HSE06 run on (21-31) Rh5Sr6O15 surface (R32, rhombohedral), terminated by O (out of RhO2) over Sr (out of SrO), half a layer of O, Rh, SrO, RhO, 2 O and RhO2, from the bulk band edges finished: ionization potential = 4.83 eV
r²SCAN run on ZnBeSe2 (P-4m2), (001) surface, ending in half a plane of Be over Se, from the bulk band edges finished: ionization potential = 5.68 eV